According to HSE06+D3(BJ)//r2SCAN+rVV10, cluster of 2 Ru atoms on freestanding single-layer MoS2 with one S vacancy per 16 top-layer S sites (most stable configuration found, no reaction with the surface) (remark: the same calculation in r2SCAN+rVV10 missed its lab check; the program warned about an electronic state) has a per-atom atomization energy of the supported cluster, to free atoms and the bare surface of 4.09 eV.
According to rev-vdW-DF2, 4-atom Sn cluster on H-passivated Si(111) with one H per surface Si atom (most stable configuration found, no reaction with the surface) (remark: the same calculation in r2SCAN+rVV10 missed its lab check; rests on an intact structure that is metastable against reacting with the surface; the program warned about an electronic state; the flat form isn't level) has a per-atom atomization energy of the supported cluster, to free atoms and the bare surface of 2.43 eV.
At the rev-vdW-DF2 level, Ni_2 cluster on α-cristobalite SiO2(101) with 4.9 single silanols per nm² (most stable configuration found, no reaction with the surface) (remark: the same calculation in r2SCAN+rVV10 missed its lab check; rests on an intact structure that is metastable against reacting with the surface; the program warned about an electronic state) shows a per-atom atomization energy of the supported cluster, to free atoms and the bare surface of 1.99 eV.